{"formula": "GaInPAs", "sg": "Ima2", "xc": "PBEsol0", "computed bandgap energy [eV]": 1.67}
{"formula": "In5AlAs6", "sg": "Pm", "xc": "DFT-r2SCAN", "direction-averaged hole mass mh (harmonic mean) [m0]": 0.082}
{"formula": "Sr2CaNP", "sg": "Imma", "xc": "BLYP+D3", "formation energy from the elements [eV atom⁻¹]": -1.34}
{"formula": "BaAl2HfO6", "sg": "P4/mmm", "xc": "mBJ", "average electron effective mass [m0]": 0.69}
{"formula": "Li2RhGa", "sg": "F-43m", "case": "-1.2% biaxial strain in the (001) plane", "xc": "HSE12s", "density of states N(E) averaged over approximately EF ± 0.2 eV [states/eV per atom]": 0.274, "average Fermi velocity [10⁵ m/s]": 9.332, "energy difference ΔE with respect to the unstrained lattice [meV per atom]": 0.091, "mean in-plane stress (negative in compression) [GPa]": -0.411}
{"formula": "C7H10N2O2", "sg": "P-1", "case": "at 4 GPa", "xc": "r2SCAN+D3(BJ)", "remark": "without LO-TO splitting", "highest-frequency Γ mode without LO–TO splitting [cm-1]": 3254}
{"formula": "TaS2", "sg": "R-3m", "case": "-3% uniaxial strain along [11-20], other dimensions held", "xc": "rev-vdW-DF2", "density of states N(E) averaged over approximately EF ± 0.2 eV [states/eV per atom]": 0.473, "average Fermi velocity [10⁵ m/s]": 5.464, "energy difference ΔE with respect to the unstrained lattice [meV per atom]": 10.10, "σ (uniaxial, tension positive) [GPa]": -5.526}
{"formula": "Sn5SiN8", "sg": "R-3m", "case": "on the lattice of Sn5GeN8", "xc": "DFT-PBEsol", "remark": "doubtful: the gap is so narrow that the bands may be inverted", "direction-averaged hole mass mh (harmonic mean) [m0]": 0.788}